First-principles data

When the reaction Ru(cymene)(chd) → Ru(cymene)* + chd (with further changes of bonds; Ru(cymene)(chd) = (1,3-cyclohexadiene)(p-cymene)ruthenium) on amorphous SiO₂ film surface with an areal OH density of 4.1/nm² (in-plane cell area 1.45 nm²) is calculated with rev-vdW-DF2//r2SCAN+rVV10 (remark: not checked against measurements; one patch of a glass that a learned potential made; other bonds change too; the slab has a lower form), the reaction energy including product desorption, relative to the separated reactants is 1.05 eV.
When the reaction of adsorbed cyclo[CH(O)CH₂CH₂CHCHCH] with adsorbed O to adsorbed cyclo[CH(O)CH₂CHCHCHCH] and OH on Ru(101̄5) is calculated with optB88-vdW//rev-vdW-DF2 (remark: not checked against measurements), the reaction energy for separately adsorbed reactants and products is -0.03 eV.
We ran RPBE//rev-vdW-DF2 on the reaction cyclo[CCHCHCHCHCH]* → cyclo[CCHCHCCHCH]* + H* on W(110) (remark: not checked against measurements) and found that its reaction energy for separately adsorbed reactants and products is -0.05 eV.
When CHCCC* dissociation into CHC* and C2* on Mo(321) is calculated with optB88-vdW//rev-vdW-DF2 (remark: not checked against measurements), the reaction energy for separately adsorbed reactants and products is -0.83 eV.
We ran rev-vdW-DF2 on the reaction RhCl(CO)2* + B* → Rh(CO)2* + BCl* on Rh(111) (remark: this method puts whole depositions too far uphill) and found that its reaction energy for separately adsorbed reactants and products is -0.48 eV.
We ran rev-vdW-DF2//r2SCAN+rVV10 on the reaction SiMe3(NMe2) → SiMe3* + NMe2* (SiMe3(NMe2) = (dimethylamino)trimethylsilane) on bare amorphous Al2O3 (1.11 nm² cell) (remark: not checked against measurements; one patch of a glass that a learned potential made) and found that its reaction energy to the adsorbed products, relative to the separated reactants is -1.97 eV.
We ran r2SCAN+rVV10 on the etch step (*Si)SiI3 → *SiI + SiI2(g) (SiI2 leaving) on (111) surface of silicon with every outermost atom terminated by a single hydrogen atom (A_cell = 1.15 nm²) (remark: this method missed its lab check on desorption) and found that its ΔEr (final state: separated products) is 1.57 eV.
When the reaction Mo(CO)5* + H2 → Mo(CO)4(H2)* + CO on TiN(111), with a full layer of O in the places of the next N, and H on one O in three, carrying the product of Mo(CO)6 → Mo(CO)5* + CO (in-plane cell area 0.93 nm²) is calculated with rev-vdW-DF2//r2SCAN+rVV10 (remark: not checked against measurements; the precursor's own reaction is doubtful), the reaction energy to the adsorbed products, relative to the separated reactants is 0.78 eV, the reaction energy including product desorption, relative to the separated reactants is 1.05 eV and the ΔE_des (gaseous product) is 0.27 eV.
When the reaction SiI* → I* + Si* on Si-terminated TiSi(210) (axes b < c < a) is calculated with rev-vdW-DF2 (remark: not checked against measurements), the reaction energy for separately adsorbed reactants and products is -0.21 eV.